Formula	Space group	System	Functional	Remark	Substitution energy [eV]
Al5Ba5Sn	#187	cadmium-on-tin substitution (CdSn), 1-in-4 replacement	r2SCAN+SOC	doubtful: it includes the strain energy of another functional's geometry	1.78